DFT results

The reaction Ga(C2H5)3(g) → Ga(C2H5)2* + C2H5* (dissociative adsorption; Ga(C2H5)2 goes to the N rest atom and C2H5 to the In adatom) at an adatom and the nearest rest atom (bare In and bare N) on clean InN(000-1)-2×2 with In adatoms (1.30 nm² cell) was studied in r²SCAN+rVV10, where its Ga-N distance at the transition state (a bond that the reaction forms) equals 1.95 Å, its C-In distance at the transition state (a bond that the reaction forms) equals 2.52 Å, its Ga-C distance at the transition state (a bond that the reaction breaks) equals 2.19 Å and its lower bound on the transition state's imaginary frequency equals 226 cm-1.

An N atom (bonded to 1 H at 1.00 Å and 3 Ga at 1.96 Å; bonded to the added H; 1.4 Å into the GaN from the interface at the Ga face (0001) of GaN) at interstitial H (charge +1; 2.4 Å into the GaN from the interface at the Ga face (0001) of GaN) in a stack of pseudomorphic Al0.25Ga0.75N on GaN(0001) was studied in r²SCAN ΔSCF on HSE06 geometries (remark: atoms' shifts narrowly missed their lab check; one small model of the interface; the alloy is an ordered stand-in), where its core-level N 1s binding-energy shift (relative to the same atom without the defect) equals 1.26 eV.

Within HSE06, a Ga–B defect pair (Gaᵢ–B_Ga) in GaN (charge 0, spin 1/2, about Cs symmetry, nucleus: N with 4 Ga at 1.91 to 1.98 Å, 2.66 Å from the atom with the most spin, mean of 2 alike) is found to have a net p spin on the atom (in its PAW sphere) of 0.006 electrons.

the gas-phase protolysis Pt(MeCp)(CH3)(OH)2 + H2O → Pt(MeCp)(OH)3 + CH4 was studied in transition-state theory with Eckart tunneling on ωB97M-V//ωB97X-D3(BJ) (remark: this method missed its lab check on rates), where its log10 of the rate constant in cm³ molecule⁻¹ s⁻¹ (100 °C, high-pressure limit) equals -42.3, its log10 of the rate constant in cm³ molecule⁻¹ s⁻¹ (200 °C, high-pressure limit) equals -36.5, its log10 of the rate constant in cm³ molecule⁻¹ s⁻¹ (300 °C, high-pressure limit) equals -32.5 and its log10 of the rate constant in cm³ molecule⁻¹ s⁻¹ (400 °C, high-pressure limit) equals -29.7.

Within r²SCAN+rVV10, a surface O atom (bonded to 2 H and Al; donating an H bond to O; 0.3 Å below the adsorbate-free surface's top heavy atom) beside reacted SiMe3Cl (split into C3H9Si (on O) and Cl (on Al)) on hydroxylated α-Al₂O₃(0001) (5.1 terminal OH/nm², 5.1 bridging OH/nm²) (surface coverage 0.73 nm⁻²) (remark: other products may be lower) is found to have a shortest bond length O-H of 0.97 Å, a longest bond length O-H of 1.02 Å, a bond length O-Al of 1.92 Å and a hydrogen-bond length from H to its acceptor (donated to O) of 1.57 Å.

A N–H defect pair (Nᵢ–Hᵢ) in AlN (charge +1, C1 symmetry, local vibrational mode: the 2nd highest of 4, a bend or wag of H across its bond to N) was studied in RPBE at r²SCAN's lattice, where its harmonic wavenumber equals 1500 cm-1.

Within ωB97M-V//ωB97X-D3(BJ), the gas-phase dissociative ionization e⁻ + WOCl₄(thf) → WOCl₃(thf) + Cl⁺ + 2 e⁻ (thf: tetrahydrofuran) (remark: not checked against measurements) is found to have a thermochemical threshold energy at 0 K of 15.41 eV.

Within ωB97M-V//r²SCAN+rVV10, the reaction HfH4* → Hf vacancy + HfH4(g) at a top Hf atom (originally bonded to 6 F) on HfF₄(-111) facet (lateral cell area of 1.78 nm²) (remark: not checked against measurements) is found to have a desorption energy of the etch product of 3.66 eV.

The band of the wag of NH2 bonded to Hf and Si (the highest in wavenumber of 3 such; one mode per cell) at the reacting site after the step N-HfCl3* + N2H4 → N-HfCl2(NHNH2)* + HCl (earlier: HfCl4 binds at N-H and loses Cl as HCl) on (0001)-oriented β-Si₃N₄ with 6.0 NH₂ and 6.0 NH surface species per nm² (lateral cell size 1.5 nm²) was studied in PBEsol (remark: such values missed their lab check in r2SCAN+rVV10; the product may have lower forms), where its harmonic wavenumber equals 873 cm-1.

Within optB86b-vdW on r²SCAN geometries, Zr diffusion by exchange with a vacancy in NbAl₃ [I4/mmm] (Al sublattice, paired with V_Al, rich limits at the elemental references or the onset of spontaneous vacancy formation, other compounds not considered) (remark: the same calculation in r2SCAN missed its lab check; diffusion in real samples may be far faster) is found to have an activation energy of diffusion with equilibrium vacancies (Nb-rich) of 2.74 eV and an activation energy of diffusion with equilibrium vacancies (Al-rich) of 3.30 eV.

A H–N defect pair (Hᵢ–N_P) in GaP (charge -1, C2v symmetry, atom: the defect's H, with 2 Ga as neighbours) was studied in r2SCAN (remark: the cell may be too small), where its single-atom (Einstein) wavenumber (stiffest axis, with all other atoms held) equals 1324 cm-1, its single-atom (Einstein) wavenumber (middle axis, with all other atoms held) equals 1159 cm-1 and its single-atom (Einstein) wavenumber (softest axis, with all other atoms held) equals 776 cm-1.

Zn substituting for Al at the 180° domain wall on (10-10) in wurtzite AlN (IDB*-type inversion domain wall (zigzag), defect in the -1 charge state, areal defect density 1/185 Å⁻²) was studied in r²SCAN on r²SCAN+rVV10 geometries (remark: not checked against measurements; uncorrected for its images' field, which can attract the wall), where its binding energy to the wall (positive if they attract) equals 0.047 eV and its size of its energy difference between the two domains equals 0.000 eV.

Within transition-state theory on RPBE with PBEsol's prefactor, an isolated Cu adatom on Pt(111) under 3% biaxial tensile strain (remark: not checked against measurements) is found to have a rate per path of hopping in the easiest direction (25 °C) of 2.7e+09 s⁻¹, a rate per path of hopping in the easiest direction (100 °C) of 1.1e+10 s⁻¹, a rate per path of hopping in the easiest direction (250 °C) of 5.3e+10 s⁻¹ and a rate per path of hopping in the easiest direction (400 °C) of 1.3e+11 s⁻¹.

An Au dopant on a Zn site (AuZn) in ZnSe (charge -1, atom: Se with 3 Zn at 2.41 Å and 1 Au at 2.58 Å, 2.6 Å from the defect) was studied in PBEsol ΔSCF on r²SCAN geometries (remark: such values missed their lab check, which had only other elements), where its core-level Se 3d binding-energy shift (relative to the perfect crystal) equals -0.62 eV.

Within optB88-vdW//rev-vdW-DF2, the reaction Mo(CH3C(O)CC(CH3)O)(acac)* → Mo(acac)* + CH3C(O)CC(CH3)O* on Mo(110) precovered with 11.4 O per nm² (1.75 nm² cell, acac: acetylacetonate) (remark: the same calculation in rev-vdW-DF2 missed its lab check on clean surfaces' barriers; the layer has a lower arrangement that the search missed; the layer rearranges into a higher form than its reference, and a lower one may exist; the barrier may be too low, as DFT didn't follow the whole path; the clean surface was searched harder than the layer; the clean surface's cell may differ in width) is found to have an energy of the transition state less that on the clean surface, both relative to the gas of 3.31 eV.

Within HISS, near-interfacial V_O defect with one H atom added, a-HfO₂ on a-Al₂O₃ (0.1 Å from interface 1 on the amorphous Al₂O₃ side) (remark: one site in one model; shallow levels aren't counted; the passivant doesn't stay bonded at the defect; the defect moves or rebonds away from this site; its depth differs with its charge) is found to have a stable charge with the Fermi level at the VBM of amorphous HfO2 of 4 e.

the gas-phase protolysis AlH(CH3)Cl + HCl → AlHCl2 + CH4 was studied in transition-state theory with Eckart tunneling on r²SCAN-D4//ωB97X-D3(BJ) (remark: the same calculation in ωB97M-V missed its lab check on rates), where its log10 of the rate constant in cm³ molecule⁻¹ s⁻¹ (100 °C, high-pressure limit) equals -12.2, its log10 of the rate constant in cm³ molecule⁻¹ s⁻¹ (200 °C, high-pressure limit) equals -12.4, its log10 of the rate constant in cm³ molecule⁻¹ s⁻¹ (300 °C, high-pressure limit) equals -12.5 and its log10 of the rate constant in cm³ molecule⁻¹ s⁻¹ (400 °C, high-pressure limit) equals -12.5.

Within r²SCAN ΔSCF on r²SCAN+rVV10 geometries, a surface Ru atom (bonded to 4 H and 9 Ru, and to Si of the adsorbate; 0.3 Å above the adsorbate-free surface's top heavy atom; one of 2 alike) beside intact adsorbed SiH2(NHtBu)2 on Ru(0001) with 1 ML of H in fcc sites (surface coverage 0.63 nm⁻²) (remark: its lab check passed, but had no case like this; at best metastable, as a reacted form is lower) is found to have a core-level Ru 3d5/2 binding energy (from the Fermi level, calibrated to one measured line) of 279.96 eV, a core-level Ru 3d5/2 binding-energy shift (relative to the substrate's own line) of -0.04 eV, an initial-state part of the Ru 3d5/2 shift (relative to the substrate's own line) of -0.17 eV and a final-state (screening) part of the Ru 3d5/2 shift (relative to the substrate's own line) of 0.13 eV.

Within HSE06 ΔSCF, an O atom (bonded to 1 H at 0.98 Å and 2 Ga at 1.86 to 1.90 Å; bonded to the added H; 4.2 Å into the amorphous InGaZnO4 from the interface) at a Ga vacancy with added 2 H (charge +2; spin moment 1 μB; 2.3 Å into the amorphous InGaZnO4 from the interface) in a stack of HfO₂ on InGaZnO₄ (both amorphous) (remark: atoms' shifts narrowly missed their lab check; one small model of the interface; the mean of any spin-split line; includes a wider rearrangement of the stack; atoms move off their sites) is found to have a core-level O 1s binding-energy shift (relative to the mean line inside the amorphous InGaZnO4 without the defect) of 2.11 eV.

Re at the bcc W Σ5 (310)[001] symmetric tilt GB (substitutional at the most compressed W site, one solute per 0.79 nm²) was studied in r2SCAN (remark: this method missed its lab check), where its segregation energy from a substitutional site in bulk W (negative if bound) equals -0.10 eV.

Within r²SCAN+rVV10//rev-vdW-DF2, the Al[N(CH₃)₂]2F adsorbate on the Al-terminated Ni₂Al₃(10-11) slab (remark: the same calculation in rev-vdW-DF2 missed its lab check on binding energies) is found to have a harmonic free energy of adsorption at 10 Pa (200 °C) of -1.97 eV, a harmonic free energy of adsorption at 10 Pa (300 °C) of -1.65 eV and a harmonic free energy of adsorption at 10 Pa (400 °C) of -1.33 eV.

A Zn atom (with a share of the trapped electrons; neighbours O at 2.03, 2.05 and 2.05 Å; nearest metal Zn at 2.54 Å; 1.27 Å from the defect) at an O vacancy (charge 0; the missing O was bonded to 4 Zn; nearest metals Zn at 1.3 Å, Zn at 1.7 Å, Zn at 1.8 Å, Zn at 2.9 Å and Zn at 3.5 Å) in amorphous Ga-Zn oxide (Ga:Zn = 1:5) was studied in HSE06 ΔSCF on r²SCAN geometries (remark: not checked against measurements; a learned potential made the glass), where its core-level Zn 2p binding-energy shift (relative to its element's mean in the defect-free film) equals -0.23 eV.

Within r²SCAN+rVV10 with PBEsol's Born charges and ε∞, a rutile TiO₂ supercell (16 formula units) with 2 Ga and 1 Mo substituting for Ti atoms (minimum-energy arrangement among those tried, cell and ions relaxed to zero stress, Cm, a ≤ b along the undistorted rutile axes, single-domain state, fixed cell, 0 K) (remark: this method missed its lab check; functionals disagree on whether it's polar; the cell is polar, so this may be a frozen ferroelectric's response; undoped rutile TiO2 comes out much too soft) is found to have a mean static permittivity of 209, a static permittivity along a of 188, a static permittivity along b of 188 and a static permittivity along c of 252.

A Mg interstitial (Mgᵢ) in zinc-blende Ge₀.₅Si₀.₅ [F-43m] (ordered structure, +2 charge state) was studied in PBEsol (partly with r²SCAN force constants) + T-matrix (remark: not checked against measurements; the real, disordered material conducts heat much less well), where its lowest resonant phonon-scattering frequency (sharp or broad, from the scattering phase shifts) equals 4.4 THz.

Within HSE06, a Sc dopant on a Zr site (ScZr) in ordered Hf₀.₅Zr₀.₅O₂ [P-1] (atomically ordered alloy) is found to have a distance from the Sc atom to its nearest neighbour, O (charge +2) of 2.01 Å, a displacement of the Sc atom from the lattice site (charge +2) of 0.29 Å, a distance from the Sc atom to its nearest neighbour, O (charge +1) of 2.06 Å, a displacement of the Sc atom from the lattice site (charge +1) of 0.21 Å, a distance from the Sc atom to its nearest neighbour, O (charge -1) of 2.06 Å and a displacement of the Sc atom from the lattice site (charge -1) of 0.02 Å.

A vacancy–As defect pair (VSi–AsSi) in 4H-SiC [P6₃mc] (one Si(h) and one Si(k) site, total magnetic moment 2 μB in charge state +1 and 3 μB in charge state 0, metastable configuration for charge +1) was studied in DD-r²SCAN (remark: the same atoms are lower as another defect; may be a broken-symmetry spin state; the spin is unsure), where its transition level above valence band (+1/0) equals 0.94 eV and its transition level below conduction band (+1/0) equals 2.56 eV.

an intermediate of the gas-phase ligand exchange Ru(EtCp)(dmpd) + AlCl3 → Ru(EtCp)Cl + Al(dmpd)Cl2 (singlet, with both the old and the new bonds; dmpd: 2,4-dimethylpentadienyl) was studied in ωB97X-D3(BJ), where its Al-C distance (bond that the reaction forms) equals 1.97 Å and its Al-C Mayer bond order (bond that the reaction forms) equals 0.95.

Within r2SCAN, a Ga atom (bonded to 4 O; 3.63 Å from the defect) at an O vacancy (charge 0; the missing O was bonded to 1 In and 2 Zn; nearest metals Zn at 1.8 Å, In at 1.8 Å, Zn at 1.8 Å, In at 3.4 Å and In at 3.4 Å) in amorphous In-Ga-Zn oxide (In:Ga:Zn = 1:3:2) (remark: such values missed their lab check; a learned potential made the glass) is found to have a quadrupole coupling C_Q of ⁷¹Ga of 19.5 MHz and a field-gradient asymmetry η of 0.67.

Within LDA on r²SCAN+rVV10 geometries, a free-standing (001) film of 6 cation layers cut from monoclinic (P21/c) ZrO2 (2×1 cell, bare, doped with 1 Y for Zr and 1 interstitial H per 54 Å² cell, dopants in the outermost cation layer) (remark: not checked against measurements) is found to have a solution energy (taking up bixbyite Y2O3 and H2O and giving off monoclinic ZrO2) of -1.618 eV per Y and a change on doping in the vacuum-level step (face near the dopants minus far face) of -1.21 eV.

Within DD-r²SCAN, a Ni dopant on a Zr site (NiZr) in monoclinic ZrO₂ [P2₁/c] (N↑ − N↓ equivalent to 2 μB at q = +2 and 1 μB at q = +1, higher-lying local minimum at q = +1) (remark: the same atoms are lower as another defect; the host also self-traps holes; such values missed their lab check) is found to have a vertical photoionization energy (hole release from charge +2) of 1.99 eV.

An Ag dopant on a Li site (AgLi) in ferroelectric LiNbO₃ [R3c] was studied in HSE06 (remark: a less sure level; less sure for a partly filled d or f shell; a charge may not be stable; the host's gap is unsure), where its transition level above valence band (+4/+3) equals 0.99 eV, its transition level below conduction band (+4/+3) equals 4.14 eV, its transition level above valence band (+3/+2) equals 1.08 eV, its transition level below conduction band (+3/+2) equals 4.05 eV, its transition level above valence band (+2/+1) equals 1.57 eV and its transition level below conduction band (+2/+1) equals 3.56 eV.

Within rev-vdW-DF2 on r²SCAN+rVV10 geometries, one NO molecule in normal-density SiO₂ continuous random network generated by bond switching (at one cell's bottleneck, in a ring of 7 Si and 7 O atoms, centred 2.37 Å from the nearest atom of the undisturbed glass, closest contact N to O 2.50 Å) (remark: not checked against measurements; the glass is a bond-switching model; the search can miss sites where the gas takes an electron or reacts; one of the path's saddles is unconfirmed, so the barrier may be too low) is found to have a barrier to permeation (highest point of the easiest path through the glass, relative to the free gas) of 0.42 eV and a barrier to diffusion (highest point of the easiest path through the glass, relative to the lowest site) of 0.72 eV.